Compound & Space group & Functional & Formation energy [eV per atom] \\
\hline
ZnMg$_6$CaO$_8$ & P4/mmm, #123 & r²SCAN & -2.7 \\